{"formula": "Ca-Ag compound Ca3Ag8", "sg": "Im-3m", "case": "dilute Mn impurity", "xc": "r²SCAN", "remark": "it replaces Ag; with a chemical potential of -0.1 eV for the replaced atom", "heat of solution with respect to the pure elemental solute [eV]": 0.37}
{"formula": "MgHg2S3 (magnesium mercury sulfide)", "sg": "Imm2", "case": "Li_{Hg}", "xc": "HSE06", "(+/−) charge transition level above the VBM [eV]": 0.20, "(+/−) charge transition level below the CBM [eV]": 1.34}
{"formula": "Sr2RhTaO6 (strontium rhodium tantalum oxide)", "sg": "I4/m", "case": "Rh_{Sr}", "xc": "DD-RSH-CAM", "(+/0) charge transition level above the VBM [eV]": 1.52, "(+/0) charge transition level below the CBM [eV]": 2.70, "(2−/3−) charge transition level above the VBM [eV]": 4.10, "(2−/3−) charge transition level below the CBM [eV]": 0.12}
{"formula": "WS2 (tungsten disulfide)", "sg": "P-6m2", "case": "P_{S}, 2h (1/3, 2/3, z) site with z = 0.08, growth conditions minimizing the defect formation energy", "xc": "r2SCAN+rVV10 with HSE06 band edges", "formation energy (E_F = E_g/2) [eV]": 0.52}
{"formula": "Bi10Mo3O24 (bismuth molybdenum oxide)", "sg": "C2", "xc": "r²SCAN", "enthalpy of formation [eV per atom]": -1.6}
{"formula": "RbIn5S8 (rubidium indium sulfide)", "sg": "C2/m", "case": "Rb_{i}", "xc": "r2SCAN with HSE06 band edges", "(+/0) charge transition level above the VBM [eV]": 2.33, "(+/0) charge transition level below the CBM [eV]": 0.01}
{"formula": "ZnBe3Se4 (zinc beryllium selenide)", "sg": "P-43m", "case": "(3 1 0) surface, terminated by Be (out of Be2Se2), with Se (out of ZnBeSe2), Be2Se (out of Be2Se2), BeSe2 (out of ZnBeSe2) and Be2Se2 beneath, from the bulk band edges", "xc": "HSE06", "IP [eV]": 6.5}
{"formula": "LiTaO3", "case": "Ni migration by the interstitial mechanism, rhombohedral, charge 0", "xc": "HSE06", "remark": "this method missed its lab check", "diffusion barrier in the (0 0 1) plane [eV]": 0.76}